Calculated properties

Ca2GaSi3 (space group Pmm2) / DFT-PBEsol / min. optical phonon freq. at Γ (imag. as negative) -40.22 cm^-1
KLiCu2Br4 (space group I222) / optB88-vdW / effective mass of electrons 0.55 m₀
ZnHfO₃ (space group R3c) / PBEsol+U / calculated direct band gap 3.881 eV
CdHg₂In₃Sb₃Se₃ (space group Cm), at the lattice parameters of CdHg₂In₃Sb₃S₃ / MACE-MPA-0 (machine-learned potential) (remark: without LO-TO splitting) / highest phonon wavenumber at q = 0 (without LO–TO splitting) 195 cm^-1